r2SCAN meta-GGA gives a Ga atom (neighbours O at 1.80, 1.81 and 1.91 Å; nearest metal Ga at 2.97 Å; 1.84 Å from the defect) with the most spin in its sphere at an O vacancy (charge +1; the missing O was bonded to 1 In and 2 Ga; nearest metals In at 1.7 Å, Ga at 1.8 Å, Ga at 2.3 Å, Ga at 3.2 Å and Ga at 3.6 Å) in low-density amorphous structure of InGaZnO₄ at 4.75 grams per cubic centimetre (remark: a learned potential made the glass; this form is never the stable one in HSE06) a net s spin on the atom (in its PAW sphere) of 0.062 electrons, a net p spin on the atom (in its PAW sphere) of 0.079 electrons and a net d spin on the atom (in its PAW sphere) of 0.010 electrons.